Simulation summary

formula, space group, theory, direct absorption at 589 nm [per μm]
Cs2AgI5, Fmmm, r²SCAN+rVV10 shifted to the HSE06 gap, 36
Cr1 S4 Ti1 V1, Cm, r²SCAN shifted to the HSE06 gap, 38
B4 Fe3 O12 Pa1, P1, r²SCAN+U shifted to the HSE06 gap, 8.9
Ba2 N2 Te1, C2/c, r²SCAN+rVV10 shifted to the HSE06 gap, 27
Ag2 F4 O2 Ru1, C2/m, r²SCAN+rVV10 shifted to the HSE06 gap, 7.9
CuC6N2H4SCl, Ima2, r²SCAN+rVV10 shifted to the HSE06 gap, 14
Mn1 Na1 S1 Se1, Pmmn, r²SCAN shifted to the HSE06 gap, 11
Rb2 S4 U1, I4/mmm, r²SCAN+rVV10 shifted to the HSE06 gap, 23